Simulation summary

* dihafnium silicide [I4/mcm], +3% axial strain in the [100] direction: SCAN D(E) averaged from about 0.2 eV below to about 0.2 eV above EF 0.388 states/eV per atom